* β-Si₃N₄(0001) terminated with 6.0 NH₂ and 6.0 NH groups per nm², reaction N-Zr(C5H5)(NMe2)2* + NH3 → N-Zr(C5H5)(NH2)(NMe2)* + HNMe2 (co-reactant's ligand exchange; following N-H* + ZrCp(NMe2)3 → N-Zr(C5H5)(NMe2)2* + HNMe2; the grafted Zr is bonded to one NH of the surface), A = 1.50 nm² per surface cell: r2SCAN+rVV10 d(H–N) at the TS (bond formed) 1.28 Å, d(Zr–N) at the TS (bond formed) 2.35 Å, TS bond length of the N–H bond that is cleaved 1.30 Å, TS bond length of the Zr–N bond that is cleaved 2.36 Å, lower bound on the TS imaginary frequency 1172 cm-1